## reaction POF2(g) → PF2(g) + O(g)
CCSD(T)//ωB97X-D3(BJ) results
remark: not checked against measurements
BDE(0 K): 5.10 eV

## gas-phase dissociation Ru(chd)(CO)3 → Ru(chd)(CO)2 + CO, chd: 1,3-cyclohexadiene
B2GP-PLYP-D3(BJ)//ωB97X-D3(BJ) results
remark: not checked against measurements
BDE(0 K): 1.82 eV

## removal of CO from gaseous Mo(CO)4(PF3) to leave Mo(CO)3(PF3)
PBE0-D3(BJ)//ωB97X-D3(BJ) results
remark: not checked against measurements
BDE(0 K): 1.74 eV

## removal of CO from gaseous GeCl2(CO) to leave GeCl2
PBE0-D3(BJ)//ωB97X-D3(BJ) results
remark: not checked against measurements
BDE(0 K): 0.16 eV